Crystal & Symmetry & Case & Method & Remark & Result \\
\hline
cubic magnesium monoxide & No. 225 & nickel hopping between interstitial positions, path: the lowest for long-range travel, charge 0 & r2SCAN & not checked against measurements & lowest eigenvalue of the saddle-point elastic dipole tensor relative to the orientation-averaged ground state (positive for lattice expansion) -6.0 eV; intermediate principal component of the activation elastic dipole, saddle point minus orientation-averaged ground state (positive if it expands the crystal) -2.0 eV; max. principal value of the migration dipole tensor, transition state minus orientational average of the ground state (> 0 for expansion) 5.8 eV \\
bare α-quartz SiO2(0001), closed by siloxane bridges & - & reaction BCl3 → BCl2* + Cl* (dissociative adsorption), 1.44 nm² cell & r2SCAN+rVV10 & may be largely strain & change in the cell's outward dipole (with the products adsorbed, from the surface before the step) -0.14 e Å \\
aqueous-phase reaction between OH⁻ and SiH(OH)$_2$–OSiH$_3$ (hydrogen silsesquioxane cluster model) that breaks the Si–O bond & - & extra explicit waters: 3, etchant: 1 M, mechanism: associative & ωB97M-V/SMD//B3LYP-D4 & this method missed its lab check & Gibbs free energy of activation ΔG‡ at 25 °C for the greatest climb from the reactants or any previously reached minimum 51.5 kJ/mol; log10 of the per-bond transition state theory rate in s⁻¹ at 25 °C in 1 M etchant 3.8; Eyring log(k$_2$/M⁻¹ s⁻¹) per bond at 25 °C and infinite dilution 6.4 \\
substitutional Hf atom in the top layer of Cu(100) & - & - & r2SCAN+rVV10 on rescaled rev-vdW-DF2 geometries & the same calculation in rev-vdW-DF2 missed its lab check on pure metals & Hf-for-Cu substitution energy vs. solid hafnium and copper 0.42 eV; energy of the impurity at this site relative to the same kind of site 5.4 Å deep (negative means more stable here) 0.13 eV \\